At the PBEsol level, SiSn (P-3m1, no. 164) shows an energy of formation of 0.22 eV/atom.
According to SevenNet-0 (machine-learned potential), Sn3MoS8 (P-6m2, no. 187) (remark: doubtful: it includes the strain energy of another functional's geometry) has an energy of formation of -0.30 eV/atom.